Simulation summary

crystal; symmetry; case; functional; remark; result
WMoRh2; Cmmm; -; GGA-PBEsol; doubtful; average v_F 6.199 10⁵ m/s
RhSn; P63/mmc; -; HSE06 hybrid DFT; doubtful; average v_F 9.107 10⁵ m/s
ZnVSc2; P4/mmm; on the lattice of Sc2NbZn; optB86b-vdW; doubtful; average v_F 2.169 10⁵ m/s
trigonal BaSi2; P-3m1; at 2 GPa; r2SCAN meta-GGA; doubtful; average v_F 5.755 10⁵ m/s
AlCoIrTi; F-43m; -; WC; -; "average v_F 3.397 10⁵ m/s; highest spin magnetic moment among all atomic sites 0.915 Bohr magnetons"
In; Cmcm; -; HSE12s; doubtful; average v_F 14.97 10⁵ m/s
InCuPd2; P4/mmm; on the lattice of Ag2CuIn; DFT-LDA; doubtful; average v_F 4.642 10⁵ m/s
AuAg; P4/nmm; on the lattice of AgIn; HSE06 hybrid DFT; doubtful; average v_F 11.53 10⁵ m/s
Ga3Ag; P4/mmm; -; PBEsol+D3(BJ); doubtful; average v_F 10.25 10⁵ m/s
Al2In; I4/mmm; -; r2SCAN+SOC; doubtful; average v_F 12.08 10⁵ m/s
beta-ZrSi; Cmcm; -; LAK; doubtful; average v_F 5.038 10⁵ m/s
Heusler ZrAu2In; Fm-3m; -; WC; doubtful; average v_F 7.053 10⁵ m/s